DFT results

One N2 molecule in glassy CaMgSi₂O₆ (at one cell's bottleneck, in a ring of 2 Mg, 4 Si and 6 O atoms, centred 1.74 Å from the nearest atom of the undisturbed glass, closest contact N to Mg 2.38 Å) was studied in r2SCAN+rVV10 (remark: a learned potential made the glass; bonds of the glass change), where its hop distance over the barrier equals 2.0 Å, its greatest start-to-end displacement of an atom of the glass matrix in the activated hop equals 0.8 Å, its single-hop migration barrier from the shallower site (coarser settings) equals 0.14 eV and its single-hop migration barrier from the deeper site (coarser settings) equals 0.16 eV.